AgCdInPo3 in Cm | r²SCAN | V/N 37.8 Å3/atom
Bi2La3Te in Immm | r²SCAN+rVV10 | elongation of the equilibrium crystal shape 1 | equilibrium morphology flatness 1.004 | average surface energy γ_avg of the Wulff particle 0.64 J m-2 | 5 nm particle formation energy -1.301 eV/atom | Wadell sphericity of the Wulff polyhedron 0.81
Mg3Pd4Sb in R-3m | r²SCAN+rVV10 | calculated density 7.96 g/cm³ | ΔE vs. competing phases 1 meV atom⁻¹ | cohesive energy (E_coh) 3.92 eV/atom | total density of states (TDOS) at EF 0.26 per eV per atom
(1 0 0) AuNb6Rh surface in Pm-3 | PBEsol | surface energy σ 2.59 J m-2